## monoclinic HfO2 (P21/c), Ru on Hf's site, net spin 2 μB at charge +2 and 3 μB at charge +1
r²SCAN results
remark: a lower electronic state was found; such values missed their lab check
effective phonon energy ħΩ in charge state +2, along the +2/+1 configuration coordinate: 29 meV
relaxation energy in charge state +1, from the equilibrium geometry of charge state +2: 1.25 eV
Huang–Rhys S of the final charge state +1 after a vertical transition at the geometry of charge state +2: 46
effective phonon energy ħΩ in charge state +1, along the +2/+1 configuration coordinate: 23 meV
emission bandwidth at 0 K for electron capture by a center of charge +2: 0.53 eV

## InGaZnO₄ (P2/m, #10), S_O center, cations ordered, O site, first shell of 1 Ga + 3 In with mean distance 2.15 Å, m_tot = 1 μB at q = +1 and 0 μB at q = 0, metastable (not lowest-energy) state at q = +1
r²SCAN results
remark: one charge is never the lowest (negative U); one charge would lose its carrier to a band; such values missed their lab check
effective phonon energy ħΩ in charge state +1, along the +1/0 configuration coordinate: 19 meV
relaxation energy in charge state 0, from the equilibrium geometry of charge state +1: 0.42 eV
Huang–Rhys S of the final charge state 0 after a vertical transition at the geometry of charge state +1: 9.4
effective phonon energy ħΩ in charge state 0, along the +1/0 configuration coordinate: 28 meV
emission bandwidth at 0 K for electron capture by a center of charge +1: 0.37 eV